Relaxed structures from a DFT study of an adlayer of HCOO on Ir(100)

They can include metastable forms and reference structures, such as a clean host or a free molecule. Learned potentials proposed many of the starting structures, and made any amorphous part.

A slab (CHIr80O2), relaxed in rev-vdW-DF2 with the first 48 atoms held:
84
Lattice="10.9144 0 0 0 10.9144 0 0 0 25" pbc="T T F"
Ir 0 0 6
Ir 2.729 0 6
Ir 5.457 0 6
Ir 8.186 0 6
Ir 0 2.729 6
Ir 2.729 2.729 6
Ir 5.457 2.729 6
Ir 8.186 2.729 6
Ir 0 5.457 6
Ir 2.729 5.457 6
Ir 5.457 5.457 6
Ir 8.186 5.457 6
Ir 0 8.186 6
Ir 2.729 8.186 6
Ir 5.457 8.186 6
Ir 8.186 8.186 6
Ir 1.364 1.364 7.929
Ir 4.093 1.364 7.929
Ir 6.822 1.364 7.929
Ir 9.55 1.364 7.929
Ir 1.364 4.093 7.929
Ir 4.093 4.093 7.929
Ir 6.822 4.093 7.929
Ir 9.55 4.093 7.929
Ir 1.364 6.822 7.929
Ir 4.093 6.822 7.929
Ir 6.822 6.822 7.929
Ir 9.55 6.822 7.929
Ir 1.364 9.55 7.929
Ir 4.093 9.55 7.929
Ir 6.822 9.55 7.929
Ir 9.55 9.55 7.929
Ir 0 0 9.859
Ir 2.729 0 9.859
Ir 5.457 0 9.859
Ir 8.186 0 9.859
Ir 0 2.729 9.859
Ir 2.729 2.729 9.859
Ir 5.457 2.729 9.859
Ir 8.186 2.729 9.859
Ir 0 5.457 9.859
Ir 2.729 5.457 9.859
Ir 5.457 5.457 9.859
Ir 8.186 5.457 9.859
Ir 0 8.186 9.859
Ir 2.729 8.186 9.859
Ir 5.457 8.186 9.859
Ir 8.186 8.186 9.859
Ir 1.374 1.378 11.834
Ir 4.083 1.379 11.834
Ir 6.819 1.359 11.81
Ir 9.552 1.359 11.81
Ir 1.374 4.093 11.845
Ir 4.083 4.093 11.845
Ir 6.82 4.093 11.806
Ir 9.552 4.093 11.807
Ir 1.374 6.807 11.834
Ir 4.083 6.807 11.834
Ir 6.819 6.827 11.81
Ir 9.552 6.827 11.81
Ir 1.36 9.55 11.81
Ir 4.097 9.55 11.81
Ir 6.824 9.55 11.814
Ir 9.547 9.55 11.814
Ir 8.186 0.001 13.636
Ir 5.488 2.726 13.634
Ir 8.186 2.728 13.63
Ir 10.884 2.726 13.634
Ir 5.488 5.46 13.634
Ir 8.186 5.458 13.63
Ir 10.884 5.46 13.634
Ir 2.729 8.209 13.634
Ir 5.461 8.189 13.639
Ir 8.186 8.185 13.636
Ir 10.911 8.189 13.639
Ir 2.729 10.891 13.634
Ir 5.461 10.911 13.639
Ir 10.911 10.911 13.639
Ir 2.728 2.68 13.722
Ir 2.728 5.506 13.722
O 2.728 2.955 15.784
O 2.728 5.231 15.784
C 2.729 4.093 16.339
H 2.73 4.093 17.443

A slab (CHIr80O2), relaxed in rev-vdW-DF2 with the first 48 atoms held:
84
Lattice="10.9144 0 0 0 10.9144 0 0 0 25" pbc="T T F"
Ir 0 0 6
Ir 2.729 0 6
Ir 5.457 0 6
Ir 8.186 0 6
Ir 0 2.729 6
Ir 2.729 2.729 6
Ir 5.457 2.729 6
Ir 8.186 2.729 6
Ir 0 5.457 6
Ir 2.729 5.457 6
Ir 5.457 5.457 6
Ir 8.186 5.457 6
Ir 0 8.186 6
Ir 2.729 8.186 6
Ir 5.457 8.186 6
Ir 8.186 8.186 6
Ir 1.364 1.364 7.929
Ir 4.093 1.364 7.929
Ir 6.822 1.364 7.929
Ir 9.55 1.364 7.929
Ir 1.364 4.093 7.929
Ir 4.093 4.093 7.929
Ir 6.822 4.093 7.929
Ir 9.55 4.093 7.929
Ir 1.364 6.822 7.929
Ir 4.093 6.822 7.929
Ir 6.822 6.822 7.929
Ir 9.55 6.822 7.929
Ir 1.364 9.55 7.929
Ir 4.093 9.55 7.929
Ir 6.822 9.55 7.929
Ir 9.55 9.55 7.929
Ir 0 0 9.859
Ir 2.729 0 9.859
Ir 5.457 0 9.859
Ir 8.186 0 9.859
Ir 0 2.729 9.859
Ir 2.729 2.729 9.859
Ir 5.457 2.729 9.859
Ir 8.186 2.729 9.859
Ir 0 5.457 9.859
Ir 2.729 5.457 9.859
Ir 5.457 5.457 9.859
Ir 8.186 5.457 9.859
Ir 0 8.186 9.859
Ir 2.729 8.186 9.859
Ir 5.457 8.186 9.859
Ir 8.186 8.186 9.859
Ir 1.364 1.355 11.804
Ir 4.105 1.373 11.827
Ir 6.822 1.379 11.831
Ir 9.538 1.372 11.827
Ir 1.365 4.094 11.808
Ir 4.09 4.095 11.827
Ir 9.553 4.095 11.827
Ir 1.364 6.83 11.803
Ir 4.106 6.808 11.827
Ir 6.821 6.809 11.821
Ir 9.537 6.808 11.828
Ir 1.364 9.55 11.816
Ir 4.086 9.547 11.805
Ir 6.822 9.55 11.797
Ir 9.557 9.548 11.805
Ir 6.821 4.095 11.854
Ir 0.022 2.726 13.631
Ir 2.707 2.725 13.63
Ir 0.018 5.461 13.633
Ir 2.711 5.462 13.633
Ir 0.005 8.189 13.636
Ir 2.724 8.189 13.636
Ir 5.453 8.214 13.634
Ir 8.189 8.213 13.634
Ir 0.004 10.908 13.637
Ir 2.725 10.908 13.637
Ir 5.455 10.875 13.636
Ir 8.188 10.875 13.636
Ir 5.41 2.63 13.702
Ir 8.234 2.63 13.702
Ir 5.428 5.552 13.695
Ir 8.214 5.553 13.695
O 5.667 4.128 15.33
O 7.979 4.129 15.331
C 6.824 3.584 15.619
H 6.824 2.805 16.394

A slab (C3H3Ir80O6), relaxed in rev-vdW-DF2 with the first 48 atoms held:
92
Lattice="10.9144 0 0 0 10.9144 0 0 0 25" pbc="T T F"
Ir 0 0 6
Ir 2.729 0 6
Ir 5.457 0 6
Ir 8.186 0 6
Ir 0 2.729 6
Ir 2.729 2.729 6
Ir 5.457 2.729 6
Ir 8.186 2.729 6
Ir 0 5.457 6
Ir 2.729 5.457 6
Ir 5.457 5.457 6
Ir 8.186 5.457 6
Ir 0 8.186 6
Ir 2.729 8.186 6
Ir 5.457 8.186 6
Ir 8.186 8.186 6
Ir 1.364 1.364 7.929
Ir 4.093 1.364 7.929
Ir 6.822 1.364 7.929
Ir 9.55 1.364 7.929
Ir 1.364 4.093 7.929
Ir 4.093 4.093 7.929
Ir 6.822 4.093 7.929
Ir 9.55 4.093 7.929
Ir 1.364 6.822 7.929
Ir 4.093 6.822 7.929
Ir 6.822 6.822 7.929
Ir 9.55 6.822 7.929
Ir 1.364 9.55 7.929
Ir 4.093 9.55 7.929
Ir 6.822 9.55 7.929
Ir 9.55 9.55 7.929
Ir 0 0 9.859
Ir 2.729 0 9.859
Ir 5.457 0 9.859
Ir 8.186 0 9.859
Ir 0 2.729 9.859
Ir 2.729 2.729 9.859
Ir 5.457 2.729 9.859
Ir 8.186 2.729 9.859
Ir 0 5.457 9.859
Ir 2.729 5.457 9.859
Ir 5.457 5.457 9.859
Ir 8.186 5.457 9.859
Ir 0 8.186 9.859
Ir 2.729 8.186 9.859
Ir 5.457 8.186 9.859
Ir 8.186 8.186 9.859
Ir 1.373 1.35 11.815
Ir 4.088 1.35 11.846
Ir 6.811 1.37 11.826
Ir 9.554 1.37 11.791
Ir 1.364 4.093 11.792
Ir 4.115 4.093 11.833
Ir 6.804 4.093 11.841
Ir 9.543 4.093 11.794
Ir 1.373 6.836 11.815
Ir 4.088 6.836 11.846
Ir 6.811 6.816 11.826
Ir 9.554 6.816 11.791
Ir 1.38 9.55 11.824
Ir 6.803 9.55 11.832
Ir 9.548 9.55 11.785
Ir 4.101 9.55 11.864
Ir 8.22 0.001 13.62
Ir 10.885 0.002 13.617
Ir 8.22 2.729 13.627
Ir 10.91 2.732 13.626
Ir 2.694 2.753 13.624
Ir 2.694 5.433 13.624
Ir 8.22 5.457 13.627
Ir 10.91 5.453 13.626
Ir 8.22 8.185 13.62
Ir 10.885 8.184 13.617
Ir 2.69 0.05 13.716
Ir 5.462 2.749 13.71
Ir 5.462 5.436 13.71
Ir 2.69 8.136 13.716
Ir 5.492 8.202 13.705
Ir 5.492 10.898 13.705
O 5.54 0.221 15.771
O 5.432 2.494 15.777
O 5.432 5.692 15.777
O 5.54 7.965 15.771
O 2.657 8.412 15.783
O 2.657 10.689 15.783
C 5.482 1.357 16.33
C 5.482 6.829 16.33
C 2.659 9.55 16.336
H 5.479 1.355 17.433
H 5.481 6.831 17.433
H 2.651 9.55 17.44

A slab (C3H3Ir80O6), relaxed in rev-vdW-DF2 with the first 48 atoms held:
92
Lattice="10.9144 0 0 0 10.9144 0 0 0 25" pbc="T T F"
Ir 0 0 6
Ir 2.729 0 6
Ir 5.457 0 6
Ir 8.186 0 6
Ir 0 2.729 6
Ir 2.729 2.729 6
Ir 5.457 2.729 6
Ir 8.186 2.729 6
Ir 0 5.457 6
Ir 2.729 5.457 6
Ir 5.457 5.457 6
Ir 8.186 5.457 6
Ir 0 8.186 6
Ir 2.729 8.186 6
Ir 5.457 8.186 6
Ir 8.186 8.186 6
Ir 1.364 1.364 7.929
Ir 4.093 1.364 7.929
Ir 6.822 1.364 7.929
Ir 9.55 1.364 7.929
Ir 1.364 4.093 7.929
Ir 4.093 4.093 7.929
Ir 6.822 4.093 7.929
Ir 9.55 4.093 7.929
Ir 1.364 6.822 7.929
Ir 4.093 6.822 7.929
Ir 6.822 6.822 7.929
Ir 9.55 6.822 7.929
Ir 1.364 9.55 7.929
Ir 4.093 9.55 7.929
Ir 6.822 9.55 7.929
Ir 9.55 9.55 7.929
Ir 0 0 9.859
Ir 2.729 0 9.859
Ir 5.457 0 9.859
Ir 8.186 0 9.859
Ir 0 2.729 9.859
Ir 2.729 2.729 9.859
Ir 5.457 2.729 9.859
Ir 8.186 2.729 9.859
Ir 0 5.457 9.859
Ir 2.729 5.457 9.859
Ir 5.457 5.457 9.859
Ir 8.186 5.457 9.859
Ir 0 8.186 9.859
Ir 2.729 8.186 9.859
Ir 5.457 8.186 9.859
Ir 8.186 8.186 9.859
Ir 1.365 1.351 11.842
Ir 4.087 1.352 11.81
Ir 6.822 1.366 11.792
Ir 9.559 1.374 11.824
Ir 1.354 4.092 11.844
Ir 4.083 4.109 11.813
Ir 6.827 4.095 11.794
Ir 9.575 4.091 11.846
Ir 1.374 6.823 11.843
Ir 4.068 6.824 11.845
Ir 6.816 6.819 11.794
Ir 9.56 6.806 11.813
Ir 4.084 9.54 11.824
Ir 6.821 9.548 11.792
Ir 1.363 9.564 11.842
Ir 9.556 9.562 11.81
Ir 5.486 0.003 13.618
Ir 2.765 2.724 13.615
Ir 5.466 2.728 13.627
Ir 8.153 2.728 13.629
Ir 5.485 5.454 13.629
Ir 8.158 5.461 13.629
Ir 5.49 8.187 13.629
Ir 8.177 8.186 13.627
Ir 10.878 8.191 13.614
Ir 8.158 10.912 13.618
Ir 2.765 0.044 13.707
Ir 10.909 2.744 13.71
Ir 2.785 5.434 13.714
Ir 10.858 5.481 13.714
Ir 2.734 8.171 13.709
Ir 10.878 10.871 13.707
O 10.838 0.213 15.781
O 0.076 2.484 15.779
O 2.501 5.378 15.774
O 0.23 5.548 15.773
O 2.65 8.433 15.778
O 2.805 10.703 15.782
C 0.009 1.348 16.335
C 1.366 5.466 16.326
C 2.718 9.569 16.335
H 0.023 1.349 17.439
H 1.366 5.472 17.43
H 2.703 9.566 17.439

A slab (C3H3Ir80O6), relaxed in rev-vdW-DF2 with the first 48 atoms held:
92
Lattice="10.9144 0 0 0 10.9144 0 0 0 25" pbc="T T F"
Ir 0 0 6
Ir 2.729 0 6
Ir 5.457 0 6
Ir 8.186 0 6
Ir 0 2.729 6
Ir 2.729 2.729 6
Ir 5.457 2.729 6
Ir 8.186 2.729 6
Ir 0 5.457 6
Ir 2.729 5.457 6
Ir 5.457 5.457 6
Ir 8.186 5.457 6
Ir 0 8.186 6
Ir 2.729 8.186 6
Ir 5.457 8.186 6
Ir 8.186 8.186 6
Ir 1.364 1.364 7.929
Ir 4.093 1.364 7.929
Ir 6.822 1.364 7.929
Ir 9.55 1.364 7.929
Ir 1.364 4.093 7.929
Ir 4.093 4.093 7.929
Ir 6.822 4.093 7.929
Ir 9.55 4.093 7.929
Ir 1.364 6.822 7.929
Ir 4.093 6.822 7.929
Ir 6.822 6.822 7.929
Ir 9.55 6.822 7.929
Ir 1.364 9.55 7.929
Ir 4.093 9.55 7.929
Ir 6.822 9.55 7.929
Ir 9.55 9.55 7.929
Ir 0 0 9.859
Ir 2.729 0 9.859
Ir 5.457 0 9.859
Ir 8.186 0 9.859
Ir 0 2.729 9.859
Ir 2.729 2.729 9.859
Ir 5.457 2.729 9.859
Ir 8.186 2.729 9.859
Ir 0 5.457 9.859
Ir 2.729 5.457 9.859
Ir 5.457 5.457 9.859
Ir 8.186 5.457 9.859
Ir 0 8.186 9.859
Ir 2.729 8.186 9.859
Ir 5.457 8.186 9.859
Ir 8.186 8.186 9.859
Ir 1.37 1.347 11.845
Ir 4.08 1.352 11.816
Ir 6.815 1.367 11.787
Ir 9.564 1.369 11.82
Ir 1.355 4.079 11.811
Ir 4.095 4.094 11.796
Ir 6.821 4.101 11.795
Ir 9.56 4.079 11.815
Ir 1.367 6.847 11.838
Ir 4.086 6.832 11.818
Ir 6.833 6.828 11.819
Ir 9.55 6.828 11.825
Ir 4.078 9.549 11.825
Ir 6.836 9.534 11.807
Ir 9.559 9.552 11.84
Ir 1.351 9.556 11.865
Ir 5.482 0.005 13.62
Ir 8.151 0.03 13.613
Ir 5.463 2.732 13.626
Ir 8.155 2.732 13.619
Ir 2.759 2.755 13.623
Ir 0 5.446 13.622
Ir 2.735 5.432 13.629
Ir 8.181 5.431 13.628
Ir 5.458 5.45 13.633
Ir 5.465 8.184 13.619
Ir 2.764 0.053 13.719
Ir 10.911 2.777 13.711
Ir 2.761 8.131 13.714
Ir 0.014 8.158 13.703
Ir 8.134 8.18 13.713
Ir 10.881 10.905 13.703
O 10.787 0.234 15.772
O 0.022 2.505 15.786
O 8.412 8.245 15.784
O 10.686 8.162 15.767
O 2.771 8.407 15.775
O 2.765 10.684 15.783
C 10.86 1.37 16.334
C 9.552 8.22 16.33
C 2.757 9.542 16.331
H 10.85 1.364 17.438
H 9.563 8.245 17.433
H 2.745 9.536 17.436

A slab (C3H3Ir80O6), relaxed in rev-vdW-DF2 with the first 48 atoms held:
92
Lattice="10.9144 0 0 0 10.9144 0 0 0 25" pbc="T T F"
Ir 0 0 6
Ir 2.729 0 6
Ir 5.457 0 6
Ir 8.186 0 6
Ir 0 2.729 6
Ir 2.729 2.729 6
Ir 5.457 2.729 6
Ir 8.186 2.729 6
Ir 0 5.457 6
Ir 2.729 5.457 6
Ir 5.457 5.457 6
Ir 8.186 5.457 6
Ir 0 8.186 6
Ir 2.729 8.186 6
Ir 5.457 8.186 6
Ir 8.186 8.186 6
Ir 1.364 1.364 7.929
Ir 4.093 1.364 7.929
Ir 6.822 1.364 7.929
Ir 9.55 1.364 7.929
Ir 1.364 4.093 7.929
Ir 4.093 4.093 7.929
Ir 6.822 4.093 7.929
Ir 9.55 4.093 7.929
Ir 1.364 6.822 7.929
Ir 4.093 6.822 7.929
Ir 6.822 6.822 7.929
Ir 9.55 6.822 7.929
Ir 1.364 9.55 7.929
Ir 4.093 9.55 7.929
Ir 6.822 9.55 7.929
Ir 9.55 9.55 7.929
Ir 0 0 9.859
Ir 2.729 0 9.859
Ir 5.457 0 9.859
Ir 8.186 0 9.859
Ir 0 2.729 9.859
Ir 2.729 2.729 9.859
Ir 5.457 2.729 9.859
Ir 8.186 2.729 9.859
Ir 0 5.457 9.859
Ir 2.729 5.457 9.859
Ir 5.457 5.457 9.859
Ir 8.186 5.457 9.859
Ir 0 8.186 9.859
Ir 2.729 8.186 9.859
Ir 5.457 8.186 9.859
Ir 8.186 8.186 9.859
Ir 1.356 1.368 11.83
Ir 4.104 1.352 11.815
Ir 6.819 1.353 11.822
Ir 9.552 1.357 11.843
Ir 1.35 4.074 11.82
Ir 4.086 4.091 11.791
Ir 6.835 4.112 11.81
Ir 9.556 4.094 11.833
Ir 1.366 6.818 11.792
Ir 4.093 6.824 11.793
Ir 6.83 6.823 11.825
Ir 9.54 6.825 11.822
Ir 6.833 9.542 11.843
Ir 1.353 9.566 11.813
Ir 4.106 9.561 11.812
Ir 9.537 9.562 11.861
Ir 2.756 2.735 13.629
Ir 8.157 2.741 13.615
Ir 5.45 2.756 13.622
Ir 0.03 5.479 13.624
Ir 2.733 5.46 13.626
Ir 5.427 5.453 13.62
Ir 0.033 8.16 13.625
Ir 2.729 8.18 13.627
Ir 5.422 8.157 13.621
Ir 2.737 10.911 13.62
Ir 5.408 0.002 13.713
Ir 8.201 0.026 13.703
Ir 0.007 2.78 13.72
Ir 8.184 5.415 13.71
Ir 8.185 8.198 13.71
Ir 0.031 10.865 13.712
O 7.959 0.084 15.768
O 0.046 0.213 15.773
O 10.843 2.488 15.784
O 8.199 5.674 15.785
O 8.149 7.95 15.78
O 5.687 10.858 15.785
C 6.826 0.005 16.331
C 10.886 1.347 16.331
C 8.172 6.811 16.337
H 10.861 1.34 17.434
H 8.169 6.814 17.441
H 6.836 10.908 17.435

A slab (C4H4Ir80O8), relaxed in rev-vdW-DF2 with the first 48 atoms held:
96
Lattice="10.9144 0 0 0 10.9144 0 0 0 25" pbc="T T F"
Ir 0 0 6
Ir 2.729 0 6
Ir 5.457 0 6
Ir 8.186 0 6
Ir 0 2.729 6
Ir 2.729 2.729 6
Ir 5.457 2.729 6
Ir 8.186 2.729 6
Ir 0 5.457 6
Ir 2.729 5.457 6
Ir 5.457 5.457 6
Ir 8.186 5.457 6
Ir 0 8.186 6
Ir 2.729 8.186 6
Ir 5.457 8.186 6
Ir 8.186 8.186 6
Ir 1.364 1.364 7.929
Ir 4.093 1.364 7.929
Ir 6.822 1.364 7.929
Ir 9.55 1.364 7.929
Ir 1.364 4.093 7.929
Ir 4.093 4.093 7.929
Ir 6.822 4.093 7.929
Ir 9.55 4.093 7.929
Ir 1.364 6.822 7.929
Ir 4.093 6.822 7.929
Ir 6.822 6.822 7.929
Ir 9.55 6.822 7.929
Ir 1.364 9.55 7.929
Ir 4.093 9.55 7.929
Ir 6.822 9.55 7.929
Ir 9.55 9.55 7.929
Ir 0 0 9.859
Ir 2.729 0 9.859
Ir 5.457 0 9.859
Ir 8.186 0 9.859
Ir 0 2.729 9.859
Ir 2.729 2.729 9.859
Ir 5.457 2.729 9.859
Ir 8.186 2.729 9.859
Ir 0 5.457 9.859
Ir 2.729 5.457 9.859
Ir 5.457 5.457 9.859
Ir 8.186 5.457 9.859
Ir 0 8.186 9.859
Ir 2.729 8.186 9.859
Ir 5.457 8.186 9.859
Ir 8.186 8.186 9.859
Ir 1.383 1.364 11.828
Ir 6.809 1.364 11.818
Ir 9.555 1.364 11.78
Ir 1.377 4.093 11.818
Ir 6.803 4.093 11.828
Ir 9.545 4.093 11.78
Ir 1.383 6.821 11.828
Ir 6.809 6.821 11.818
Ir 9.555 6.822 11.779
Ir 1.378 9.55 11.818
Ir 6.803 9.55 11.828
Ir 9.545 9.55 11.78
Ir 4.08 1.364 11.853
Ir 4.106 4.093 11.853
Ir 4.08 6.821 11.853
Ir 4.106 9.55 11.853
Ir 8.221 0 13.616
Ir 10.88 0 13.616
Ir 8.221 2.729 13.616
Ir 10.88 2.729 13.616
Ir 8.221 5.457 13.615
Ir 10.88 5.457 13.616
Ir 8.221 8.186 13.616
Ir 10.88 8.186 13.616
Ir 2.69 0.018 13.704
Ir 2.69 2.71 13.704
Ir 5.496 2.747 13.704
Ir 5.496 5.439 13.703
Ir 2.69 5.475 13.704
Ir 2.69 8.167 13.704
Ir 5.496 8.204 13.704
Ir 5.496 10.896 13.704
O 5.531 0.226 15.772
O 5.531 2.501 15.772
O 2.655 2.954 15.772
O 2.656 5.23 15.772
O 5.533 5.683 15.772
O 5.532 7.958 15.772
O 2.658 8.412 15.772
O 2.656 10.687 15.772
C 5.529 1.363 16.327
C 2.657 4.092 16.327
C 5.532 6.82 16.327
C 2.66 9.549 16.327
H 5.537 1.363 17.431
H 2.651 4.092 17.431
H 5.541 6.82 17.431
H 2.655 9.549 17.431

A slab (C4H4Ir80O8), relaxed in rev-vdW-DF2 with the first 48 atoms held:
96
Lattice="10.9144 0 0 0 10.9144 0 0 0 25" pbc="T T F"
Ir 0 0 6
Ir 2.729 0 6
Ir 5.457 0 6
Ir 8.186 0 6
Ir 0 2.729 6
Ir 2.729 2.729 6
Ir 5.457 2.729 6
Ir 8.186 2.729 6
Ir 0 5.457 6
Ir 2.729 5.457 6
Ir 5.457 5.457 6
Ir 8.186 5.457 6
Ir 0 8.186 6
Ir 2.729 8.186 6
Ir 5.457 8.186 6
Ir 8.186 8.186 6
Ir 1.364 1.364 7.929
Ir 4.093 1.364 7.929
Ir 6.822 1.364 7.929
Ir 9.55 1.364 7.929
Ir 1.364 4.093 7.929
Ir 4.093 4.093 7.929
Ir 6.822 4.093 7.929
Ir 9.55 4.093 7.929
Ir 1.364 6.822 7.929
Ir 4.093 6.822 7.929
Ir 6.822 6.822 7.929
Ir 9.55 6.822 7.929
Ir 1.364 9.55 7.929
Ir 4.093 9.55 7.929
Ir 6.822 9.55 7.929
Ir 9.55 9.55 7.929
Ir 0 0 9.859
Ir 2.729 0 9.859
Ir 5.457 0 9.859
Ir 8.186 0 9.859
Ir 0 2.729 9.859
Ir 2.729 2.729 9.859
Ir 5.457 2.729 9.859
Ir 8.186 2.729 9.859
Ir 0 5.457 9.859
Ir 2.729 5.457 9.859
Ir 5.457 5.457 9.859
Ir 8.186 5.457 9.859
Ir 0 8.186 9.859
Ir 2.729 8.186 9.859
Ir 5.457 8.186 9.859
Ir 8.186 8.186 9.859
Ir 1.346 1.378 11.8
Ir 4.112 1.351 11.8
Ir 6.842 1.361 11.839
Ir 9.53 1.368 11.839
Ir 1.344 4.097 11.839
Ir 4.074 4.106 11.8
Ir 6.84 4.079 11.8
Ir 9.57 4.089 11.839
Ir 1.384 6.818 11.839
Ir 4.073 6.825 11.839
Ir 6.803 6.835 11.8
Ir 9.569 6.808 11.8
Ir 1.383 9.536 11.8
Ir 4.113 9.546 11.839
Ir 6.802 9.554 11.839
Ir 9.531 9.564 11.8
Ir 2.706 0.026 13.61
Ir 2.751 2.703 13.61
Ir 5.435 2.755 13.61
Ir 5.48 5.431 13.61
Ir 8.163 5.483 13.61
Ir 8.209 8.16 13.61
Ir 10.892 8.212 13.61
Ir 0.023 10.888 13.61
Ir 5.406 0.031 13.709
Ir 0.051 2.698 13.709
Ir 8.135 2.759 13.709
Ir 2.78 5.426 13.709
Ir 10.863 5.488 13.709
Ir 2.678 8.216 13.709
Ir 5.508 8.155 13.709
Ir 8.237 10.884 13.709
O 5.686 0.084 15.776
O 10.686 2.643 15.776
O 8.414 2.814 15.776
O 2.5 5.372 15.776
O 0.229 5.542 15.776
O 5.228 8.101 15.776
O 2.957 8.271 15.776
O 7.958 10.829 15.776
C 6.822 -0.001 16.328
C 9.55 2.728 16.328
C 1.364 5.457 16.328
C 4.093 8.186 16.328
H 9.55 2.728 17.433
H 1.364 5.458 17.433
H 4.093 8.187 17.433
H 6.822 10.913 17.433

A slab (C4H4Ir80O8), relaxed in rev-vdW-DF2 with the first 48 atoms held:
96
Lattice="10.9144 0 0 0 10.9144 0 0 0 25" pbc="T T F"
Ir 0 0 6
Ir 2.729 0 6
Ir 5.457 0 6
Ir 8.186 0 6
Ir 0 2.729 6
Ir 2.729 2.729 6
Ir 5.457 2.729 6
Ir 8.186 2.729 6
Ir 0 5.457 6
Ir 2.729 5.457 6
Ir 5.457 5.457 6
Ir 8.186 5.457 6
Ir 0 8.186 6
Ir 2.729 8.186 6
Ir 5.457 8.186 6
Ir 8.186 8.186 6
Ir 1.364 1.364 7.929
Ir 4.093 1.364 7.929
Ir 6.822 1.364 7.929
Ir 9.55 1.364 7.929
Ir 1.364 4.093 7.929
Ir 4.093 4.093 7.929
Ir 6.822 4.093 7.929
Ir 9.55 4.093 7.929
Ir 1.364 6.822 7.929
Ir 4.093 6.822 7.929
Ir 6.822 6.822 7.929
Ir 9.55 6.822 7.929
Ir 1.364 9.55 7.929
Ir 4.093 9.55 7.929
Ir 6.822 9.55 7.929
Ir 9.55 9.55 7.929
Ir 0 0 9.859
Ir 2.729 0 9.859
Ir 5.457 0 9.859
Ir 8.186 0 9.859
Ir 0 2.729 9.859
Ir 2.729 2.729 9.859
Ir 5.457 2.729 9.859
Ir 8.186 2.729 9.859
Ir 0 5.457 9.859
Ir 2.729 5.457 9.859
Ir 5.457 5.457 9.859
Ir 8.186 5.457 9.859
Ir 0 8.186 9.859
Ir 2.729 8.186 9.859
Ir 5.457 8.186 9.859
Ir 8.186 8.186 9.859
Ir 6.828 1.344 11.804
Ir 9.549 1.344 11.836
Ir 1.366 1.384 11.836
Ir 4.086 1.385 11.804
Ir 4.074 4.093 11.817
Ir 6.819 4.093 11.778
Ir 9.574 4.093 11.82
Ir 1.366 6.802 11.836
Ir 4.086 6.801 11.804
Ir 6.828 6.842 11.804
Ir 9.549 6.841 11.836
Ir 1.34 9.55 11.82
Ir 4.096 9.55 11.778
Ir 6.841 9.55 11.817
Ir 1.355 4.093 11.857
Ir 9.559 9.55 11.857
Ir 5.483 2.73 13.615
Ir 8.151 2.752 13.611
Ir 8.151 5.434 13.611
Ir 5.483 5.456 13.615
Ir 2.763 8.209 13.611
Ir 5.432 8.187 13.615
Ir 2.763 10.891 13.611
Ir 5.432 10.913 13.615
Ir 8.148 0.05 13.711
Ir 2.766 2.679 13.711
Ir 10.883 2.747 13.702
Ir 10.883 5.438 13.702
Ir 2.766 5.507 13.711
Ir 8.148 8.136 13.711
Ir 0.032 8.205 13.702
Ir 0.032 10.896 13.702
O 0.097 0.231 15.769
O 10.816 2.498 15.769
O 2.791 2.954 15.779
O 2.791 5.231 15.779
O 10.815 5.688 15.769
O 0.096 7.956 15.769
O 8.122 8.411 15.779
O 8.122 10.689 15.779
C 10.912 1.364 16.324
C 2.787 4.093 16.331
C 10.912 6.822 16.324
C 8.126 9.55 16.331
H 10.91 1.363 17.428
H 2.788 4.093 17.436
H 10.91 6.823 17.428
H 8.123 9.55 17.436

A slab (C4H4Ir80O8), relaxed in rev-vdW-DF2 with the first 48 atoms held:
96
Lattice="10.9144 0 0 0 10.9144 0 0 0 25" pbc="T T F"
Ir 0 0 6
Ir 2.729 0 6
Ir 5.457 0 6
Ir 8.186 0 6
Ir 0 2.729 6
Ir 2.729 2.729 6
Ir 5.457 2.729 6
Ir 8.186 2.729 6
Ir 0 5.457 6
Ir 2.729 5.457 6
Ir 5.457 5.457 6
Ir 8.186 5.457 6
Ir 0 8.186 6
Ir 2.729 8.186 6
Ir 5.457 8.186 6
Ir 8.186 8.186 6
Ir 1.364 1.364 7.929
Ir 4.093 1.364 7.929
Ir 6.822 1.364 7.929
Ir 9.55 1.364 7.929
Ir 1.364 4.093 7.929
Ir 4.093 4.093 7.929
Ir 6.822 4.093 7.929
Ir 9.55 4.093 7.929
Ir 1.364 6.822 7.929
Ir 4.093 6.822 7.929
Ir 6.822 6.822 7.929
Ir 9.55 6.822 7.929
Ir 1.364 9.55 7.929
Ir 4.093 9.55 7.929
Ir 6.822 9.55 7.929
Ir 9.55 9.55 7.929
Ir 0 0 9.859
Ir 2.729 0 9.859
Ir 5.457 0 9.859
Ir 8.186 0 9.859
Ir 0 2.729 9.859
Ir 2.729 2.729 9.859
Ir 5.457 2.729 9.859
Ir 8.186 2.729 9.859
Ir 0 5.457 9.859
Ir 2.729 5.457 9.859
Ir 5.457 5.457 9.859
Ir 8.186 5.457 9.859
Ir 0 8.186 9.859
Ir 2.729 8.186 9.859
Ir 5.457 8.186 9.859
Ir 8.186 8.186 9.859
Ir 4.095 1.339 11.831
Ir 1.369 1.351 11.837
Ir 6.813 1.355 11.81
Ir 9.55 1.36 11.831
Ir 1.354 4.081 11.806
Ir 4.088 4.092 11.786
Ir 6.822 4.098 11.782
Ir 9.565 4.078 11.803
Ir 1.367 6.845 11.833
Ir 4.08 6.832 11.808
Ir 6.832 6.829 11.805
Ir 9.556 6.831 11.816
Ir 6.839 9.544 11.829
Ir 4.092 9.554 11.832
Ir 1.352 9.551 11.855
Ir 9.546 9.563 11.851
Ir 2.756 2.759 13.62
Ir 5.458 2.761 13.62
Ir 8.156 2.763 13.609
Ir 0 5.446 13.618
Ir 2.735 5.432 13.626
Ir 5.458 5.448 13.623
Ir 8.181 5.432 13.615
Ir 5.463 8.149 13.61
Ir 5.444 0.004 13.696
Ir 8.192 0.036 13.692
Ir 2.737 0.055 13.707
Ir 0 2.784 13.712
Ir 2.757 8.126 13.713
Ir 8.135 8.147 13.71
Ir 0.017 8.153 13.701
Ir 10.908 10.903 13.693
O 7.953 0.116 15.769
O 10.851 0.223 15.755
O 10.879 2.498 15.785
O 8.405 8.146 15.783
O 10.682 8.163 15.767
O 2.809 8.421 15.774
O 2.746 10.697 15.766
O 5.69 10.819 15.774
C 6.822 0 16.327
C 10.852 1.356 16.323
C 9.547 8.165 16.328
C 2.782 9.56 16.321
H 10.826 1.341 17.427
H 9.557 8.175 17.433
H 2.795 9.563 17.425
H 6.825 10.9 17.432
